Simulation summary

At the r2SCAN meta-GGA level, a Ga dangling bond (backed by three N) with Mg in place of the Ga near the interface of Al2O3 on Al0.25Ga0.75N(0001) (0.8 Å into the Al0.25Ga0.75N from interface 1, the Ga face, (0001), of Al0.25Ga0.75N against Al2O3) (remark: one site in one model; not checked against measurements) shows a passivation reaction energy (negative if exothermic) exchanging atoms with hcp Mg and α-Ga (Fermi level at mid-gap of Al0.25Ga0.75N) of -1.07 eV.